DFT results

GaAlN2 (space group Pna2_1), temperature: 300 / Boltzmann equation in r2SCAN / mean lattice thermal conductivity at 300 K by the Boltzmann equation in r2SCAN 110.50 W/(m K) / lattice thermal conductivity in its worst direction at 300 K by the Boltzmann equation in r2SCAN 107.70 W/(m K) / ratio of the best direction's lattice thermal conductivity to the worst's at 300 K by the Boltzmann equation in r2SCAN 1.04 / mean width of the phonons, as a share of their frequency, in r2SCAN at 300 K 0.3 % / share of the lattice thermal conductivity that is tunnelling between modes at 300 K by the Boltzmann equation in r2SCAN 0.13 %